First-principles data

CoPdAl2 (P4/mmm) was studied in r2SCAN, where its wavelength of the dip in R(λ) equals 520 nm and its reflectance R(λ<sub>dip</sub>) equals 34 %.

Within r2SCAN, Co<sub>4</sub>Ga<sub>3</sub>Zn (P4/mmm) is found to have a closest Co–Ga contact distance of 2.44 angstrom and a closest Co–Zn contact distance of 2.50 angstrom.

Within r2SCAN, CuAu6Zn2 (P42/mnm) is found to have an interband imaginary permittivity ε″ at 3 eV of 7.4 and an interband imaginary permittivity ε″ at 5 eV of 4.7.

Within r2SCAN, Al<sub>2</sub>AuBa<sub>2</sub> (C2/c) is found to have a 5p orbital population per Ba atom (occupied states) of 6.0, an occupied Ba 5p band center relative to the Fermi level of -14.22 eV, a 5d orbital population per Au atom (occupied states) of 9.7, an occupied Au 5d band center relative to the Fermi level of -5.03 eV, a 3p orbital population per Al atom (occupied states) of 2.8 and an occupied Al 3p band center relative to the Fermi level of -2.12 eV.

GdK<sub>4</sub>Np<sub>3</sub>O<sub>12</sub> (Im-3m) was studied in HSE06, where its theoretical band gap E<sub>g</sub> equals 2.6 eV.

Within HSE06, N<sub>2</sub>SrZr (P4/nmm) is found to have a theoretical minimum direct band gap of 2.31 eV and a theoretical SOC-corrected band gap of 2.29 eV.

Within r2SCAN, CTi<sub>2</sub>VZn (P4/mmm) is found to have a closest V–C contact distance of 1.99 angstrom, a closest Ti–C contact distance of 2.08 angstrom and a closest Ti–Zn contact distance of 2.88 angstrom.

Ge<sub>2</sub>Sb<sub>2</sub>Sc<sub>5</sub> (Cmce) was studied in r2SCAN, where its volume scaling exponent of the magnetic moment equals 7.77 and its K equals 76.9 GPa.